First-principles data

Sn4Se3Te in Cmmm (+1.2% biaxial strain in the (010) plane) was studied in PET-OMat-S (machine-learned potential), where its mean atomic volume equals 29.7 Å³ per atom.